DFT results

amorphous SiO2 surface carrying 4.1 × 10¹⁴ OH/cm², band of the O-H stretch of hydrogen-bonded OH bonded to Si (the lower in wavenumber of 2 such; one mode per cell) at the reacting site before the step O-H* + Hf(NEtMe)4 → O-Hf(NEtMe)3* + HNEtMe, A_cell = 1.5 nm² by GGA-PBEsol (remark: not checked against measurements; one small patch, and a learned potential made the glass; rough, from few k-points) → absolute IR intensity A per cell (E ∥ surface, both directions summed) 2600 km/mol
a-InGaZnO4 (low density, 4.75 g/cc), hydroxyl's O at interstitial H (charge -1; with two electrons trapped on metals) by HSE06 on r²SCAN geometries (remark: such values missed their lab check; a learned potential made the glass; some sites may ionize in a larger cell; some sites include a lasting rearrangement of the glass; most sites are probably less stable than at charge +1) → size of the quadrupole coupling C_Q of ¹⁷O (mean over the 5 sites where it's bonded to 1 In, 1 Ga and 1 Zn) 6.45 MHz, absolute value of C_Q(¹⁷O), averaged over the 6 sites with 1 In + 1 Zn coordination 6.24 MHz, absolute value of C_Q(¹⁷O), averaged over the 3 sites with 1 In + 2 Zn coordination 6.33 MHz
interstitial O2 in an amorphous In–Ga–Zn oxide with atomic ratio In:Ga:Zn = 2:1:1, sites beside voids, averaged by DD-PBE0 (remark: a learned potential made the glass; not checked against measurements, and a related check on crystals missed) → effective U of the defect 0.14 eV
adsorbate-free GaN(10-10), ordered monolayer of the thiol C18H38S (R-SH → RS* + H*, R = octadecyl, H* on a surface anion), 2.43 molecules/nm², 2 per cell by rev-vdW-DF2 (remark: this kind of calculation missed its lab check; such changes were mostly too negative) → surface-dipole contribution to the work function change on coating (vacuum-level step, no band bending) -0.79 eV
yttrium-doped Al0.75Sc0.25N, hexagonal BN-like polymorph with planarity enforced, 16.7% cation-site doping, Al28Sc12Y8N48 SQS supercell, one configuration, coherent with wurtzite (0001) at -3% biaxial strain by HSE06 on r²SCAN+rVV10 geometries (remark: not checked against measurements) → valence band maximum relative to that of the wurtzite film, aligned at the anions 1.02 eV, conduction band minimum relative to that of the wurtzite film, aligned at the anions -0.82 eV
CH2NH adsorbed on Ru(10-15) by optB88-vdW//rev-vdW-DF2 (remark: the same calculation in rev-vdW-DF2 missed its lab check on binding energies) → harmonic free energy of adsorption at 10 Pa and 200 °C -0.98 eV, harmonic free energy of adsorption at 10 Pa and 300 °C -0.72 eV, harmonic free energy of adsorption at 10 Pa and 400 °C -0.46 eV
gas-phase reaction Al(acac)I2 → Al(CH3)I2 + CH3C(O)CHCO, acac: acetylacetonate by CCSD(T)//PBE0-D3(BJ) (remark: the same calculation in ωB97M-V missed its lab check on main-group barriers; the saddle lies below the separated products; a bond opens before this saddle, over an unknown barrier) → transition-state enthalpy relative to reactants at 298 K, one step 287.3 kJ/mol
a free-standing (112) film of 10 cation layers cut from tetragonal (P42/nmc) Hf0.5Zr0.5O2, indexed on a 3.6 × 3.6 × 5.2 Å cell, Hf and Zr in alternate planes, bare by r²SCAN+rVV10 (remark: not checked against measurements; it may have no barrier to the lower form; only metastable) → γ_surf (mean of both faces) 1.9 J m⁻², ΔE vs. bulk monoclinic (P21/c) 537.9 meV per cation, excess energy over the most stable geometry identified for the same slab 47 meV per cation, absolute vacuum-level difference between the two surfaces 0.00 eV
BAs (F-43m), Frank partial of interstitial type, Burgers vector 1/3⟨111⟩, line along ⟨110⟩, fault plane (111), core structure: 5/7 ring, with every atom fourfold, dipole array with cores 17 Å apart by dielectric-dependent r²SCAN hybrid on r²SCAN geometries (remark: not checked against measurements; the cell has little or no gap, so it may not be converged; an electronic state is unsure) → total energy per unit length of dislocation line, E_core + Eel + ESF, As/B core average 2.026 eV/Å
polar orthorhombic ZrO2 whose cation sites are 12.5% Y and 6.25% Ti, with 3.12% of the O sites vacant to compensate, relaxed lattice parameters and positions (zero stress), one Zr26Y4Ti2O62 SQS, no configurational averaging by r²SCAN+rVV10 (remark: the polar phase is strongly distorted) → one third of the trace of the static dielectric tensor at fixed strain 27.3, static k value along the long a-axis at fixed strain 22.4, b-axis static k value at fixed strain 27.5, εc at fixed strain (static, polar axis) 31.9
bare copper(111), reaction Ru(tmm)(CO)3 → Ru(tmm)(CO)2* + CO* (Ru(tmm)(CO)3 = tricarbonyl(trimethylenemethane)ruthenium) at a full inhibitor layer of 1-octanethiol (bound by OctSH → C8H17S* + ½ H2; 6.1 per nm²), 1.48 nm² slab cell, gas phase at 10 Pa by transition-state theory on rev-vdW-DF2//r²SCAN+rVV10 (remark: not checked against measurements; a surface atom is drawn up, over an unknown barrier; an inhibitor lifts off the surface, over an unknown barrier; from a constrained structure, not a true saddle; includes a rearrangement of the surface; the final products' energy is unknown; the inhibitors move aside, over an unknown barrier; with estimated vibrations) → log10 of the net rate per site in s⁻¹ at 150 °C, for this reaction in the absence of competing ones -60.0, log10 of the net rate per site in s⁻¹ at 250 °C, for this reaction in the absence of competing ones -48.7, log10 of the net rate per site in s⁻¹ at 350 °C, for this reaction in the absence of competing ones -40.9
the reaction Mo(HN(CH3)2)(N(CH3)2)2N* → Mo(N(CH3)2)2N* + HN(CH3)2* on Mo/N-terminated β-Mo2N(001) by r²SCAN+rVV10//rev-vdW-DF2 (remark: this method puts whole depositions too far uphill) → reaction energy for separately adsorbed reactants and products -0.33 eV